Calculated properties

With transition-state theory on RPBE-D3(0) on r2SCAN+rVV10 geometries, we obtain for one P atom on suspended 1H-MoS2 monolayer with a closest-spaced top–bottom pair of S vacancies (remark: not checked against measurements; bonds of the sheet break open; only between two bound sites, not for getting free; leaving the opening costs more; rough, by a factor of ten or more; no tunnelling) a log10 k (k in s⁻¹) for crossing the sheet's penetration barrier at 25 °C, starting from the landing site of -23.5 and a log10 k (k in s⁻¹) for crossing the sheet's penetration barrier at 400 °C, starting from the landing site of -3.3.
Calculations on an O atom (bonded to 2 In and 1 Ga at 1.79 to 2.08 Å) in non-crystalline In–Ga–Zn oxide with [In]:[Ga]:[Zn] = 3:1:1 (pristine structure from quench run 8) with DFT (r2SCAN) (remark: such values missed their lab check; a learned potential made the glass) yield a ¹⁷O quadrupolar coupling constant C_Q of 4.92 MHz and an asymmetry parameter η of the electric field gradient tensor of 0.34.
Calculations on the oxygen vacancy with an added fluorine atom near the interface of monoclinic HfO2(001) deposited on amorphous SiO2 (d = 0.2 Å from interface 1 into m-HfO2) with DFT (r2SCAN) (remark: one site in one model; a metastable level in HSE06; the defect moves or rebonds away from this site; includes a wider rearrangement of the stack; its depth differs with its charge; the same calculation in HSE06 missed its lab check) yield a (+1/0) charge transition level above the VBM of monoclinic HfO2 of 3.58 eV and a (0/-1) charge transition level above the VBM of monoclinic HfO2 of 3.67 eV.
With rev-vdW-DF2, we obtain for a bilayer of GaSe-type Ga2SeTe (Se-Ga-Ga-Te from the bottom) in AbbA BaaB stacking (stacking written from the bottom layer up, anion sites capitalized) (remark: not checked against measurements; sensitive to the choice of valence shells) an interlayer spacing d (between the facing atomic planes) of 3.354 Å.